1. (111) bcc gold surface, 8.4 Å film: PET-OMat-S (machine-learned potential) specific surface energy 0.87 J m-2 [lab value: Au (Fm-3m): mean surface energy 1.4 J/m² (solid-vapor)]
2. (110) Ga4Pt surface (Ccce, No. 68), 7.6 Å film: r2SCAN meta-GGA (remark: doubtful) N(E) within ~0.2 eV of E_F 0.361 states/eV per atom
3. (100) Ta3Hf2 surface (C2/m, No. 12), 6.9 Å film: rev-vdW-DF2 N(E) within ~0.2 eV of E_F 1.377 states/eV per atom
4. (100) tetragonal zirconia surface, 7.1 Å film: DFT (PBEsol) electron affinity χ 2.42 eV [lab value: ZrO2 (phase not stated): electron affinity 2.5 eV]
5. (100) hafnium germanate surface (I-4m2, No. 119), 5.7 Å film: DFT (PBEsol) nearest-neighbor distance averaged over all atoms 1.857 angstrom, film thickness (nucleus to nucleus) 4.641 angstrom, minimum nearest-neighbour distance 1.742 angstrom
6. MnTiPt2Mg2O8 (C2/m, No. 12): PET-OMat-S (machine-learned potential) average volume per atom 12.6 Å³ per atom
7. (11-20) SnSi2Ge3 surface (P3m1, No. 156), 6.1 Å film, hydrogen-capped: DFT (PBEsol) surface energy referenced to the bulk and molecular H2 0.242 J m-2
8. alpha-CdSO4 (Pmn21), (100) surface, 9.8 Å film: SevenNet-0 (machine-learned potential) specific surface energy 0.30 J m-2
9. In3NPAs (P3m1, No. 156): SevenNet-0 (machine-learned potential) E_form 0.03 eV per atom
10. HgCd2BeSe4 (Pm, No. 6): DFT (PBE) average volume per atom 26.4 Å³ per atom
11. (010) calcium zirconium sulfide surface (Pnma, No. 62), 5.5 Å film: DFT (PBEsol) ionisation energy 6.09 eV
12. GaAl5In2 (Fmmm, No. 69): DFT (PBE) density ρ 4.583 g/cm^3, nearest-neighbor distance averaged over all atoms 2.901 angstrom, length of lattice vector a 6.016 angstrom, unit-cell parameter b 8.028 angstrom, unit cell dimension c 13.03 angstrom, mean nearest-neighbour (NN) distance of aluminum for a coordination number of 11 2.976 angstrom